Calculated properties

BEEF-vdW run on BiCdIn3 in P21/m, No. 11 (remark: doubtful) finished: density of states within about 0.2 eV of the Fermi level = 0.471 states/eV per atom
MS1 run on Nb3In in Pm-3n, -0.75% uniaxial strain along [110] finished: density of states within about 0.2 eV of the Fermi level = 1.428 states/eV per atom
r²SCAN+rVV10 run on Pt4Au3Sn in I4/mmm finished: density of states within about 0.2 eV of the Fermi level = 0.353 states/eV per atom
mBEEF run on Rh5Ta3 in Cmmm, No. 65, -2.4% biaxial strain parallel to (010) finished: density of states within about 0.2 eV of the Fermi level = 0.704 states/eV per atom
DFT (PBEsol) run on NiTa3 in Cmmm, No. 65, at 8 gigapascals finished: density of states within about 0.2 eV of the Fermi level = 0.920 states/eV per atom, mean Fermi velocity = 4.071 10⁵ m/s
OFR2 run on W2TaS4Se2 in Cm, No. 8, strained +2.25% in shear between [100] and [010] finished: density of states within about 0.2 eV of the Fermi level = 0.350 states/eV per atom
r²SCAN+rVV10 run on Zn2SnCuO4 in Pmm2, No. 25 finished: density of states within about 0.2 eV of the Fermi level = 0.175 states/eV per atom, spin polarisation near the Fermi level = -97.85 %, largest spin moment on one atom = 0.654 μB
DFT (PBEsol) run on SnAu2P2 in P-3m1, No. 164 finished: density of states within about 0.2 eV of the Fermi level = 0.452 states/eV per atom
optPBE-vdW run on Fe2CoMn3 in P2/m, on the lattice of Fe2CoPt3 finished: density of states within about 0.2 eV of the Fermi level = 1.388 states/eV per atom, spin polarisation near the Fermi level = -45.81 %, largest spin moment on one atom = 3.444 μB
OFR2 run on NiPtIr2Si4 in Amm2, No. 38, lattice parameters set to Co2PtNiSi4 values finished: density of states within about 0.2 eV of the Fermi level = 0.312 states/eV per atom
MGGAC run on Fe2CoPt2Ni in P4mm finished: density of states within about 0.2 eV of the Fermi level = 0.708 states/eV per atom, spin polarisation near the Fermi level = -61.23 %, largest spin moment on one atom = 3.250 μB
WC run on SnCoMn in I4mm, No. 107 finished: density of states within about 0.2 eV of the Fermi level = 1.014 states/eV per atom, mean Fermi velocity = 2.643 10⁵ m/s, spin polarisation near the Fermi level = -54.77 %, largest spin moment on one atom = 3.095 μB
BEEF-vdW run on Cu3Pt4Mn in Pmmm, No. 47 finished: density of states within about 0.2 eV of the Fermi level = 0.614 states/eV per atom, spin polarisation near the Fermi level = 27.35 %, largest spin moment on one atom = 3.718 μB
optB88-vdW run on Ir3AgNi in Cm, No. 8 finished: density of states within about 0.2 eV of the Fermi level = 1.238 states/eV per atom
MGGAC run on Ag4HfSc5 in P4/mmm, No. 123 finished: density of states within about 0.2 eV of the Fermi level = 0.827 states/eV per atom
DFT (r2SCAN) run on Fe6MnGe in P-6m2, No. 187, +3.6% [11-20] uniaxial strain (remark: doubtful: the cells may differ in a second way, such as a distortion that only some of them made, so their differences needn't come from the stated change) finished: density of states within about 0.2 eV of the Fermi level = 0.622 states/eV per atom
r²SCAN+D3(BJ)-ATM run on beta-molybdenum monoboride in Cmcm, No. 63 (remark: doubtful: the k-mesh, or the interpolation on it, may be too coarse) finished: density of states within about 0.2 eV of the Fermi level = 0.425 states/eV per atom, mean Fermi velocity = 6.000 10⁵ m/s
DFT (PBEsol) run on La2Sc4Sb2S in Cm, on the lattice of La2Sc4As2S finished: density of states within about 0.2 eV of the Fermi level = 0.876 states/eV per atom
AM05 run on Pd3Hf2Si4 in P-3m1, No. 164, lattice parameters set to Hf2Ni3Si4 values finished: density of states within about 0.2 eV of the Fermi level = 0.333 states/eV per atom
DFT (PBEsol) run on IrFe6Hf in P4/mmm, No. 123 finished: density of states within about 0.2 eV of the Fermi level = 0.720 states/eV per atom, spin polarisation near the Fermi level = -0.54 %, largest spin moment on one atom = 2.564 μB, orbital moment of the most magnetic element = 0.076 μB
GAM run on Fe4Ni3 in I4/mmm, No. 139 finished: density of states within about 0.2 eV of the Fermi level = 0.981 states/eV per atom, spin polarisation near the Fermi level = -71.59 %, largest spin moment on one atom = 2.862 μB
r²SCAN-L run on PtBaAs2 in Cmcm, No. 63 finished: density of states within about 0.2 eV of the Fermi level = 0.349 states/eV per atom
MS2 run on FeB4 in Pnnm, +3% uniaxial strain along [010] finished: density of states within about 0.2 eV of the Fermi level = 0.283 states/eV per atom
DFT (r2SCAN) run on CdCu7 in Fm-3m, No. 225 finished: density of states within about 0.2 eV of the Fermi level = 0.299 states/eV per atom